DFT results

Calculations on a free-standing (111) slab of polar orthorhombic (Pca21) HfO₂ with 5 cation layers (polar axis: c, adsorbed HF: 1 per face, cell area: 45 Å²) with r2SCAN+rVV10 (remark: not checked against measurements) yield an energy of the parent bulk crystal relative to the bulk monoclinic (P21/c) phase of 44.8 meV per cation.
With PBEsol on r2SCAN+rVV10 geometries, we obtain for a free-standing (001) film of 6 cation layers cut from non-polar orthorhombic (Pbcn) ZrO2 (indexed on a 5.0 × 5.6 × 5.2 Å cell, with 1 H2O taken up on each face per 28 Å² cell) (remark: not checked against measurements) an energy of the parent bulk crystal relative to the bulk monoclinic (P21/c) phase of 159.5 meV per cation.
Calculations on a free-standing (101) slab of polar orthorhombic (Pca21) Hf₀.₅Zr₀.₅O₂ with 8 cation layers (polar axis: c, cation order: alternating Hf/Zr planes, in-plane lattice: relaxed, areas: as cut, adsorbates: none, face labels: by as-cut polarization) with r2SCAN+rVV10 (remark: not checked against measurements) yield an energy of the parent bulk crystal relative to the bulk monoclinic (P21/c) phase of 38.7 meV per cation.